1. wurtzite AlN, magnesium incorporated on the aluminum sublattice paired with beryllium incorporated on the aluminum sublattice, charge 0, spin 1, about C1 symmetry, nucleus: Al with 4 N at 1.87 to 1.92 Å, 3.79 Å from the atom with the most spin: PBEsol on HSE06 geometries (remark: the isotropic part lacks core polarization) isotropic ²⁷Al HFCC -10.5 MHz, ²⁷Al anisotropic hyperfine constant b (A∥ = a + 2b) 0.78 MHz
2. α-Al2O3, osmium incorporated on the aluminum sublattice, charge 0, spin 1/2, about C3 symmetry, nucleus: Al with 6 O at 1.85 to 1.97 Å, 2.81 Å from the atom with the most spin, mean of 3 alike: DD-PBE0 on HSE06 geometries (remark: the isotropic part lacks core polarization) isotropic ²⁷Al HFCC 4.39 MHz, ²⁷Al anisotropic hyperfine constant b (A∥ = a + 2b) 0.69 MHz